## Hf2ZrTi5N8 (space group R3m), Cr substituting for Ti (site 4 of 5), 20% Cr
HSEsol results
total spin magnetic moment of the cell: 2.273 μB
maximum spin magnetic moment on a single atom: 2.338 μB

## Ti₄Mo₃ (space group C2/m, monoclinic), (100) surface, 9.5 Å film
HSEsol results
calculated band-gap energy: 0.00 eV

## NbCo (space group Pnma, orthorhombic), (010) surface, 4.0 Å film
mBEEF results
work function: 4.49 eV

## MgSn₃O₄, neutral Sn vacancy (site 1 of 2) in a sheet, 32-atom cell
PBEsol results
total spin magnetic moment of the cell: 2 μB
maximum spin magnetic moment on a single atom: 0.120 μB